Calculated properties

1. AlN, Ti incorporated on the Al sublattice next to Y incorporated on the Al sublattice (Ti_Al–Y_Al), charge -1, spin 1, about Cs symmetry, nucleus: Al with 4 N at 1.81 to 1.92 Å, 3.32 Å from the atom with the most spin, mean of 2 alike: DD-PBE0 on HSE06 geometries (remark: the isotropic part lacks core polarization) a_iso(²⁷Al) 8.97 MHz, ²⁷Al anisotropic hyperfine constant b (A∥ = a + 2b) 0.64 MHz
2. alpha-Al₂O₃, Mo incorporated on the Al sublattice (Mo_Al), charge -1, spin 1, about C3 symmetry, nucleus: Al with 6 O at 1.80 to 1.99 Å, 3.49 Å from the atom with the most spin, mean of 3 alike: PBEsol on HSE06 geometries (remark: the isotropic part lacks core polarization) a_iso(²⁷Al) 11.0 MHz, ²⁷Al anisotropic hyperfine constant b (A∥ = a + 2b) 0.77 MHz